DFT results

Calculations on ZrSi2O6 in No. 15 with r2SCAN with HSE06 band edges yield a p-type limit of E_F − E_V of 1.46 eV.
With r2SCAN with HSE06 band edges, we obtain for Ge(TeO3)2 in No. 14 a p-type limit of E_F − E_V of 1.78 eV and an n-type Fermi-level limit below the conduction band edge of 0.97 eV.
With r2SCAN+rVV10 with HSE06 band edges, we obtain for YAgTe2 in No. 113 a p-type limit of E_F − E_V of -0.14 eV and an n-type Fermi-level limit below the conduction band edge of 0.58 eV.
Calculations on BaMgO2 in No. 129 with r2SCAN with HSE06 band edges (remark: only lower bounds) yield a p-type limit of E_F − E_V of 0.50 eV and an n-type Fermi-level limit below the conduction band edge of -0.49 eV.